According to HSE06, intermetallic Cs7KCd4Pb4 (#8) (close pair) has a calculated largest spacing between adjacent energy levels near the Fermi level of 0.459 eV and a calculated occupied-unoccupied gap of 0.459 eV.
At the HSE06 level, the point defect Ag(Cu) in Cu2B2SSe3 (#5) (1 in 8) shows a calculated largest spacing between adjacent energy levels near the Fermi level of 2.372 eV and a calculated occupied-unoccupied gap of 2.372 eV.